Simulation summary

compound & space group & case & functional & remark & result & measured \\
\hline
Hf1 S1 Se3 Sn1 & P3m1 & - & BEEF-vdW & - & m$_h$* (harmonic average over directions) 0.289 m0 & - \\
ordered In$_{0.5}$Ga$_{0.5}$As$_{0.25}$P$_{0.75}$ & C2 & - & HSE & - & computed energy gap 1.61 eV & - \\
O8 Sn3 Zr1 & I$\bar{4}$2m & - & GGA-PBEsol & - & heat of formation -2.08 eV/atom & - \\
Ba2 Lu1 O6 Pd1 & Fm$\bar{3}$m & - & r²SCAN & - & heat of formation -2.39 eV/atom & - \\
Ga1 Li1 Pd1 Zr1 & F$\bar{4}$3m & - & DFT-LDA & - & computed direct band gap 1.270 eV & - \\
Ag1 Li1 O4 Sr2 & P4/mmm & - & rVV10 & - & computed energy gap 0.55 eV & - \\
ordered Hf$_{1.5}$Zr$_{0.5}$OS & P3m1 & - & GGA-PBEsol & without LO-TO splitting & highest phonon wavenumber at q = 0 (without LO–TO splitting) 396 cm-1 & - \\
H6 Ir1 Na1 Pb1 & P3m1 & - & GGA-PBEsol & - & volume per atom 11.2 Å3/atom & - \\
Al5 N4 Sb1 & R3m & - & vdW-DF-cx & - & DOS near E$_F$ (about ±0.2 eV) 0.100 states/eV per atom & - \\
LiCa2PSe & P4/mmm & -3% biaxial strain in the (001) plane & GW (G0W0@r²SCAN) & - & computed direct band gap 2.612 eV & - \\
ordered Rb$_{0.5}$Li$_{0.5}$O & P6$_3$/mmc & - & HSE & - & computed energy gap 3.12 eV & - \\
Na3WO3F3 & R3 & - & HSE & - & elastic tensor component C$_{33}$ 70.11 GPa; elastic tensor component C$_{44}$ 25.58 GPa; polycrystalline Poisson's ratio ν (Hill average) 0.269; polycrystalline longitudinal sound velocity 4.306 km s⁻¹; v$_t$ (polycrystal) 2.421 km s⁻¹; θ$_D$ from the mean sound velocity 336.8 K & - \\
Na2 S2 Se2 Si1 Zn1 & Fmm2 & - & HSE & - & electron band mass 0.24 m0 & - \\
Pd1 Ti1 & P4/nmm & - & r²SCAN & - & DOS near E$_F$ (about ±0.2 eV) 0.910 states/eV per atom & - \\
In1 S4 Sb1 & P2/m & -1.5% uniaxial strain along [010] & HSE06+D3 & - & computed energy gap 1.14 eV & - \\
Ga6NP4As & P3m1 & - & PET-OMAD-S (machine-learned potential) & - & elastic tensor component C$_{44}$ 38.77 GPa; polycrystalline Poisson's ratio ν (Hill average) 0.283; hardness (Vickers, empirical estimate) 6.346 GPa; polycrystalline longitudinal sound velocity 5.491 km s⁻¹; v$_t$ (polycrystal) 3.023 km s⁻¹; θ$_D$ from the mean sound velocity 376.0 K & - \\
Nb2 Ti6 V1 Zn3 & Cmmm & -2.4% biaxial strain in the (001) plane & PET-OMat-S (machine-learned potential) & - & frequency of the lowest Γ-point optical mode (negative values denote imaginary frequencies) 59.81 cm-1 & - \\
Au4 Cu1 Ga1 & Cmmm & - & GGA-PBEsol & - & frequency of the lowest Γ-point optical mode (negative values denote imaginary frequencies) 60.02 cm-1; electron-phonon coupling parameter 0.557; 300 K electron mean free path 8.512 nm & - \\
NiCu & Pm-3m & - & GGA-PBEsol & - & net magnetization 0.10 μB/atom & - \\
Bi2 Ca1 & P2$_1$/m & on the lattice of CaSb2 & HSE & doubtful: a control may not isolate what it is meant to, or may not be quite as described & frequency of the lowest Γ-point optical mode (negative values denote imaginary frequencies) 32.08 cm-1 & - \\
LuClI2 & P21/m & - & r²SCAN+D3(BJ) & - & heat of formation -2.02 eV/atom & - \\
ordered MoTe$_{0.25}$S$_{0.25}$Se$_{1.5}$ & Cm & - & r²SCAN+D3(BJ) & - & heat of formation -0.72 eV/atom & - \\
Al2 O3 & R3m & - & r²SCAN & - & frequency of the lowest Γ-point optical mode (negative values denote imaginary frequencies) 234.9 cm-1; lattice thermal conductivity at room temperature, averaged over x, y and z 19.70 W/(m K); basal-plane (⊥ c) lattice thermal conductivity at room temperature 19.64 W/(m K); lattice thermal conductivity parallel to c (300 K) 19.82 W/(m K); orientation-averaged phonon thermal conductivity at room temperature for isotopically pure material 19.72 W/(m K) & Al2 O3 (corundum, R-3c): thermal conductivity = 0.3 W/(cm K) (in the basal plane, 298 K), thermal conductivity = 38.9 W/(m K) (along c, 298 K); Al2 O3 (phase not stated): thermal conductivity = 29 W/(m K) \\
La1 Ni2 P2 & I4/mmm & - & HSE & - & DOS near E$_F$ (about ±0.4 eV) 0.279 states/eV per atom & - \\